- AlB2-type HfB2, +3% uniaxial strain along [1-100]: r2SCAN density of electronic states g(E) within roughly 0.2 eV on either side of the Fermi level 0.105 states/eV per atom, strain energy per atom 15.26 meV/atom, axial stress under uniaxial loading (tensile positive) 16.04 GPa
- tetragonal Cu3Sn2Sb (space group #123): vdW-DF2 (remark: doubtful) density of electronic states g(E) within roughly 0.2 eV on either side of the Fermi level 0.391 states/eV per atom
- HfTaSe4 (space group P-3m1), on the lattice of TaPtSe4: r2SCAN density of electronic states g(E) within roughly 0.2 eV on either side of the Fermi level 0.396 states/eV per atom
- tetragonal Ta3B2 (space group #127), +1% uniaxial strain along [100]: PBEsol density of electronic states g(E) within roughly 0.2 eV on either side of the Fermi level 0.269 states/eV per atom, strain energy per atom 1.739 meV/atom, axial stress under uniaxial loading (tensile positive) 4.849 GPa
- orthorhombic Y3GaSe2 (space group #71), at 6 GPa: OFR2 density of electronic states g(E) within roughly 0.2 eV on either side of the Fermi level 0.210 states/eV per atom
- tetragonal Pb2FeMoO6 (space group #87): r2SCAN density of electronic states g(E) within roughly 0.2 eV on either side of the Fermi level 0.202 states/eV per atom, spin polarisation of the electronic states near the Fermi level -100 %, highest spin moment of any atom 3.927 μB
- hexagonal VB2, -2.4% biaxial strain in the (0001) plane, other dimensions held: LDA density of electronic states g(E) within roughly 0.2 eV on either side of the Fermi level 0.376 states/eV per atom, mean carrier speed at the Fermi energy 5.266 10⁵ m/s, strain energy per atom 24.44 meV/atom, ⟨σ∥⟩ (tension positive) -23.14 GPa
- rhombohedral ordered ScSe0.2S0.8 (space group #166): r2SCAN density of electronic states g(E) within roughly 0.2 eV on either side of the Fermi level 0.562 states/eV per atom, Hill shear modulus 57.48 GPa, Young's modulus (Voigt–Reuss–Hill average) 145.2 GPa, C11 175.1 GPa, C12 53.20 GPa, C13 77.24 GPa
- orthorhombic YNiMn (space group #51): PBEsol density of electronic states g(E) within roughly 0.2 eV on either side of the Fermi level 1.228 states/eV per atom
- hexagonal WTa2S4Se2 (space group #187), -4.5% biaxial strain in the (0001) plane: rev-vdW-DF2 density of electronic states g(E) within roughly 0.2 eV on either side of the Fermi level 0.551 states/eV per atom, strain energy per atom 68.00 meV/atom, ⟨σ∥⟩ (tension positive) -12.95 GPa
- tetragonal TiCo4Ge3 (space group #139): PBEsol density of electronic states g(E) within roughly 0.2 eV on either side of the Fermi level 0.911 states/eV per atom, spin polarisation of the electronic states near the Fermi level -47.35 %, Hill shear modulus 30.19 GPa, Young's modulus (Voigt–Reuss–Hill average) 85.85 GPa, C11 267.2 GPa, C12 119.5 GPa
- hexagonal Cr2ZnN (space group #194): PBEsol density of electronic states g(E) within roughly 0.2 eV on either side of the Fermi level 0.665 states/eV per atom, Hill shear modulus 102.2 GPa, Young's modulus (Voigt–Reuss–Hill average) 255.5 GPa, C11 288.4 GPa, C12 27.11 GPa, C13 171.3 GPa
- ScHf2In3 (space group Cmmm): PBEsol density of electronic states g(E) within roughly 0.2 eV on either side of the Fermi level 0.761 states/eV per atom
- trigonal Sr2In6Ga (space group #164), on the lattice of Sr2In6Sn: r2SCAN (remark: doubtful) density of electronic states g(E) within roughly 0.2 eV on either side of the Fermi level 0.392 states/eV per atom
- Sb2GaP2As (space group I4mm): PBEsol density of electronic states g(E) within roughly 0.2 eV on either side of the Fermi level 0.270 states/eV per atom
- CsKUBr6 (space group F-43m): r2SCAN (remark: doubtful) density of electronic states g(E) within roughly 0.2 eV on either side of the Fermi level 0.946 states/eV per atom, spin polarisation of the electronic states near the Fermi level 100 %
- Sc5RhAu4 (space group P4/mmm), on the lattice of Sc5RhPd4: vdW-DF-C09 density of electronic states g(E) within roughly 0.2 eV on either side of the Fermi level 0.718 states/eV per atom
- hexagonal Hf6PtAl2 (space group #189): PBEsol density of electronic states g(E) within roughly 0.2 eV on either side of the Fermi level 0.868 states/eV per atom
- hexagonal Pd2Si3 (space group #194): HSE06 density of electronic states g(E) within roughly 0.2 eV on either side of the Fermi level 0.215 states/eV per atom
- tetragonal RhCo6Pt (space group #123), -3% biaxial strain in the (100) plane: r2SCAN density of electronic states g(E) within roughly 0.2 eV on either side of the Fermi level 0.785 states/eV per atom, spin polarisation of the electronic states near the Fermi level -62.28 %, highest spin moment of any atom 2.043 μB
- monoclinic Co3Ag4Cu (space group #10): r2SCAN density of electronic states g(E) within roughly 0.2 eV on either side of the Fermi level 0.509 states/eV per atom, spin polarisation of the electronic states near the Fermi level -44.16 %, highest spin moment of any atom 2.068 μB
- tetragonal Ti2ZnGa (space group #123), +3.6% biaxial strain in the (001) plane: r2SCAN density of electronic states g(E) within roughly 0.2 eV on either side of the Fermi level 0.772 states/eV per atom, mean carrier speed at the Fermi energy 2.590 10⁵ m/s, strain energy per atom 12.11 meV/atom, ⟨σ∥⟩ (tension positive) 3.724 GPa
- Sn3CdS4 (space group Pm-3m): revTPSS density of electronic states g(E) within roughly 0.2 eV on either side of the Fermi level 0.148 states/eV per atom
- cubic MgY (space group #221), on the lattice of MgLa: BLYP density of electronic states g(E) within roughly 0.2 eV on either side of the Fermi level 1.441 states/eV per atom, mean carrier speed at the Fermi energy 2.674 10⁵ m/s, Hill shear modulus 13.44 GPa, Young's modulus (Voigt–Reuss–Hill average) 33.01 GPa, C11 26.96 GPa, C12 16.82 GPa [observed: unstrained MgY (Pm-3m): shear modulus 26.8 GPa (Voigt average from measured stiffnesses), C11 53.3 GPa, C12 36.4 GPa]
- cubic Ti3PtO (space group #221): HSE06 density of electronic states g(E) within roughly 0.2 eV on either side of the Fermi level 0.474 states/eV per atom, spin polarisation of the electronic states near the Fermi level 43.79 %, highest spin moment of any atom 0.219 μB
- tetragonal UGeTe (space group #139): HSE06 density of electronic states g(E) within roughly 0.2 eV on either side of the Fermi level 0.160 states/eV per atom, spin polarisation of the electronic states near the Fermi level 47.47 %, highest spin moment of any atom 1.970 μB [observed: ordered moment 1.5 μB (UGeTe type, for U)]
- orthorhombic Y4IrS3 (space group #65): AM05 density of electronic states g(E) within roughly 0.2 eV on either side of the Fermi level 0.641 states/eV per atom
- Cs2MoBr5I (space group I4mm): AM05 density of electronic states g(E) within roughly 0.2 eV on either side of the Fermi level 0.651 states/eV per atom, spin polarisation of the electronic states near the Fermi level 100 %, highest spin moment of any atom 1.618 μB
- orthorhombic BaCo2Si (space group #59): r2SCAN density of electronic states g(E) within roughly 0.2 eV on either side of the Fermi level 0.352 states/eV per atom, spin polarisation of the electronic states near the Fermi level 13.10 %, highest spin moment of any atom 1.619 μB
- Ta2CrCo (space group P4/mmm): HSE06 density of electronic states g(E) within roughly 0.2 eV on either side of the Fermi level 0.533 states/eV per atom, mean carrier speed at the Fermi energy 4.194 10⁵ m/s, Hill shear modulus 90.17 GPa, Young's modulus (Voigt–Reuss–Hill average) 240.5 GPa, C11 418.2 GPa, C12 178.4 GPa
- rhombohedral MgLa2CoO6 (space group #148): MS2 density of electronic states g(E) within roughly 0.2 eV on either side of the Fermi level 0.488 states/eV per atom, spin polarisation of the electronic states near the Fermi level -99.92 %, highest spin moment of any atom 0.693 μB
- FeB-type TiSi (space group #62), +2.4% shear strain between [001] and [100]: SCAN density of electronic states g(E) within roughly 0.2 eV on either side of the Fermi level 0.281 states/eV per atom